We ran PBEsol ΔSCF on r2SCAN+rVV10 geometries on a C atom (bonded to 3 H and Al; one of 3 alike) of intact adsorbed AlMe3 on (0001) face of low quartz (α-SiO2), terminated by geminal silanols at 9.7 per nm² (adsorbed at a surface density of 0.70 × 10¹⁴ per cm²) (remark: not checked against measurements) and found that its C 1s XPS chemical shift vs. gas-phase Al(CH3)3 (its C bonded to 3 H and Al) is -1.19 eV.